Compound & Symmetry & System & Theory & Result \\
\hline
LaPt2Ge2 & I4/mmm & - & HSE06 & density of states within about 0.2 eV of the Fermi level 0.463 states/eV per atom \\
cubic VRhSb & F-43m & under an applied pressure of 5 GPa & HSE06 & density of states within about 0.2 eV of the Fermi level 0.449 states/eV per atom; spin polarisation near the Fermi level 39.84 %; largest spin moment on one atom 1.464 μB \\
rhombohedral LaYSeTe & R3m & - & vdW-DF3-opt2 & density of states within about 0.2 eV of the Fermi level 0.471 states/eV per atom; mean Fermi velocity 4.503 10⁵ m/s \\
CaCu4In & F-43m & +0.75% uniaxial strain along [001] & PBEsol & density of states within about 0.2 eV of the Fermi level 0.478 states/eV per atom; energy relative to the unstrained cell 0.274 meV/atom; uniaxial stress, positive in tension 0.758 GPa \\
trigonal SiGe4C & P3m1 & under an applied pressure of 1.5 GPa & vdW-DF3-opt2 & density of states within about 0.2 eV of the Fermi level 0.089 states/eV per atom \\
orthorhombic Ta2NbSi & Ama2 & (010)-plane biaxial strain: +0.5% & r2SCAN & density of states within about 0.2 eV of the Fermi level 1.007 states/eV per atom; energy relative to the unstrained cell 0.557 meV/atom; mean in-plane stress, positive in tension 1.460 GPa \\
hexagonal Mo2BP & P6_3/mmc & - & AM05 & density of states within about 0.2 eV of the Fermi level 0.590 states/eV per atom \\
Pt2Te & P63/mmc & +4.5% uniaxial strain along [1-100], other dimensions held & PBEsol & density of states within about 0.2 eV of the Fermi level 0.508 states/eV per atom; energy relative to the unstrained cell 24.30 meV/atom; uniaxial stress, positive in tension 8.706 GPa \\